Computed values

Task: estimate the PBEsol ΔSCF on r2SCAN+rVV10 geometries result for a surface Rh atom (bonded to H and 9 Rh, and to Si of the adsorbate; 0.1 Å above the adsorbate-free surface's top heavy atom) beside intact adsorbed SiH(NMe2)3 on clean Rh(111) (adsorbed at a surface density of 1.01 × 10¹⁴ per cm²) (remark: its lab check passed, but had no case like this; partly dissociated, with a bond stretched by over 18%; at best metastable, as a reacted form is lower).
Answer: Rh 3d5/2 core-level binding energy relative to EF (calibrated against one experimental peak) 307.14 eV and Rh 3d5/2 binding energy shift relative to the substrate peak -0.08 eV